At the HSE06-D3(BJ)//r²SCAN+rVV10 level, the etch step *ZnF2 + *O + HF(g) + H2O(g) → *ZnF2-F + *O-H + H2O(g), where F is shared with Zn and Zn (HF splitting its H-F bond over ZnF2 and O, with H2O as the proton's relay) on fluorinated wurtzite ZnO(0001), with 5.6 bridging F per nm² (1.08 nm² cell) (remark: not checked against measurements; a higher saddle may lie on the way; other bonds change too; the barrier may be largely the molecule's release from another site; the polar slab has an unscreened field) shows an overall activation barrier including product desorption (maximum energy increase from any state to a subsequent one) of 1.39 eV.
According to r²SCAN+rVV10 on rescaled rev-vdW-DF2 geometries, outward diffusion of B at the Mo(111) surface (1.9 B atoms/nm², from its most stable site up to 2.15 Å deep to that on the surface) (remark: not checked against measurements; a host atom moved far off its site; a whole plane shifted sideways, so it may depend on the slab's size) has an overall activation barrier Ea (not ZPE-corrected) of 1.57 eV.
At the RPBE on rescaled rev-vdW-DF2 geometries level, inward diffusion of N at the stepped Ru(10-15) surface (the most weakly bound atom of an adsorbed layer of 4.9 N atoms/nm² (5 per cell), with the others left on the surface, from its most stable site on the surface to that up to 2.15 Å deep) (remark: not checked against measurements; a lower route may have been missed) shows an overall activation barrier Ea (not ZPE-corrected) of 1.68 eV.
At the RPBE//r²SCAN+rVV10 level, the reaction O-H* + Hf(NEtMe)4 → O-Hf(NEtMe)3* + HNEtMe (first ligand exchange) on hydroxylated bixbyite In₂O₃(111), OH_br density = 3.4 nm⁻² (br = bridging) (periodic surface cell, 1.78 nm²) (remark: r2SCAN+rVV10 missed its lab check on barriers; a barrierless path may exist; the path ends above the lowest product, and the step's own rise may be far lower) shows an effective energy barrier including the desorption step (largest climb from any state to any later state) of 1.15 eV.
According to RPBE on rescaled rev-vdW-DF2 geometries, inward diffusion of B at the stepped Ir(211) surface (1.4 B atoms/nm², from its most stable site on the surface to that up to 2.15 Å deep) (remark: not checked against measurements; the saddle leads to a state with a displaced host atom) has an overall activation barrier Ea (not ZPE-corrected) of 1.63 eV.
At the ωB97M-V//r²SCAN+rVV10 level, the reaction Ga(C2H5)3(g) + H* → Ga(C2H5)2* + C2H6(g) (exchange with a surface group; the molecule's C atom bonds to the surface group's H atom, and the rest of the molecule stays on the surface) at a surface P atom on H-covered GaP(001)-2×2 (one H on each dimer, 1.18 nm² cell) (remark: not checked against measurements; includes a rearrangement after desorption) shows an effective energy barrier including the desorption step (largest climb from any state to any later state) of 1.15 eV.
According to RPBE on rescaled rev-vdW-DF2 geometries, outward diffusion of F at the stepped Rh(211) surface (the most weakly bound atom of an adsorbed layer of 5.6 F atoms/nm² (4 per cell), with the others left on the surface, from its most stable site up to 2.15 Å deep to that on the surface) (remark: not checked against measurements; metastable, as a structure with a displaced host atom lies lower; the saddle leads to a state with a displaced host atom) has an overall activation barrier Ea (not ZPE-corrected) of 0.00 eV.
At the HSE06-D3(BJ)//r²SCAN+rVV10 level, the reaction O-H* + SiMe3(OMe) → O-SiMe3* + MeOH (first ligand exchange) on hydroxylated (1̄11) surface of monoclinic HfO₂, bearing 2.3 terminal and 2.3 bridging OH groups per square nanometre (periodic surface cell, 1.31 nm²) (remark: r2SCAN+rVV10 missed its lab check on barriers; the barrier may be largely the molecule's release from another site; the path ends above the lowest product, and the step's own rise may be far lower; the saddle covers only part of the step) shows an effective energy barrier including the desorption step (largest climb from any state to any later state) of 1.26 eV.
At the RPBE on rescaled rev-vdW-DF2 geometries level, Si diffusion into the Al-terminated θ-CuAl₂(001) surface (Si at 1.4 atoms/nm², initial state the most stable surface site, final state the most stable site 2.15–5 Å beneath the surface) (remark: not checked against measurements; the saddle leads to a state with a displaced host atom) shows an overall activation barrier Ea (not ZPE-corrected) of 1.93 eV.
At the r²SCAN+rVV10 on rescaled rev-vdW-DF2 geometries level, outward Cl diffusion at the Al-terminated (110) surface of γ-TiAl (indices of the four-atom cell, 1.5 Cl atoms/nm², from its most stable site 2.15 to 5 Å deep to that up to 2.15 Å deep) (remark: not checked against measurements; the slab may have a lower magnetic state; metastable, as a structure with a displaced host atom lies lower; the saddle leads to a state with a displaced host atom) shows an overall activation barrier Ea (not ZPE-corrected) of 1.57 eV.
At the HSE06-D3(BJ)//r²SCAN+rVV10 level, the etch step (*O)3Si(OH) + HF(g) + HF(g) → (*O)2SiF(OH) + *OH + HF(g) (HF breaking the Si-O back bond, with a second HF as the proton's relay) on amorphous SiO₂ carrying 2.1 O-bound trimethylsilyl groups and 2.1 OH on each square nanometer (Si site with initial Si-O bond lengths of 1.60, 1.61, 1.62 and 1.65 Å, cleavage of the 1.60 Å bond, 1.45 nm² surface cell) (remark: r2SCAN+rVV10 missed its lab check on barriers; a better way to the gas may need less; a higher saddle may lie on the way; one patch of a glass that a learned potential made; one site of one small amorphous model) shows an overall Ea (max. rise from any state to a later one, incl. desorption) of 1.59 eV.
At the rev-vdW-DF2//r²SCAN+rVV10 level, the ligand transfer F* + AlCl(CH3)2 → Cl* + AlF(CH3)2, which hands Cl to a top Zr atom (originally bonded to 6 F) on amorphous form of ZrF₄ (1.39 nm^2 surface supercell) (remark: r2SCAN+rVV10 missed its lab check on barriers; a higher saddle may lie on the way; a lower path may exist; a more strongly bound state lies off this path; one site of one small amorphous model) shows an overall activation barrier including product desorption (maximum energy increase from any state to a subsequent one) of 1.32 eV.
According to HSE06-D3(BJ)//r²SCAN+rVV10, the reaction N-H* + [Cu(iPr-amd)]2 → N-Cu2(iPr-amd)* + HiPr-amd (first ligand exchange; iPr-amd = N,N'-diisopropylacetamidinato) on β-Si₃N₄(0001) surface with 6.0 NH₂/nm² and 6.0 NH/nm² (slab area 1.50 nm² per cell) (remark: r2SCAN+rVV10 missed its lab check on barriers) has an overall Ea (max. rise from any state to a later state, incl. desorption) of 1.64 eV.
According to RPBE//r²SCAN+rVV10, the ligand transfer F* + BBr3 → Br* + BFBr2, which hands Br to a top Zr atom (originally bonded to 5 F and 3 O) on fluorinated (1̄11) surface of monoclinic ZrO₂ with 18.0 F atoms per nm² (1.33 nm^2 surface supercell) (remark: r2SCAN+rVV10 missed its lab check on barriers; a higher saddle may lie on the way; includes a rearrangement after desorption; the starting site has a lower form; the surface is metastable, as it has a lower form) has an overall activation barrier including product desorption (maximum energy increase from any state to a subsequent one) of 1.60 eV.
At the HSE06-D3(BJ)//r²SCAN+rVV10 level, the reaction O-H* + MoO2Cl2 → O-MoO2Cl* + HCl (first ligand exchange) on anatase TiO₂(001) with a terminal hydroxyl coverage of 4.7 OH/nm² (periodic surface cell, 1.28 nm²) (remark: r2SCAN+rVV10 missed its lab check on barriers; a more strongly bound state lies off this path; the path ends above the lowest product, and the step's own rise may be far lower) shows an effective energy barrier including the desorption step (largest climb from any state to any later state) of 0.74 eV.
At the rev-vdW-DF2//r²SCAN+rVV10 level, the reaction O-H* + Hf(NEtMe)4 → O-Hf(NEtMe)3* + HNEtMe (first ligand exchange) on hydroxylated (010) surface of β-Ga₂O₃ with terminal and bridging OH densities of 5.8 and 5.8 nm⁻², respectively (periodic surface cell, 1.37 nm²) (remark: r2SCAN+rVV10 missed its lab check on barriers; a barrierless path may exist; a lower path may exist; the path ends above the lowest product, and the step's own rise may be far lower) shows an effective energy barrier including the desorption step (largest climb from any state to any later state) of 0.74 eV.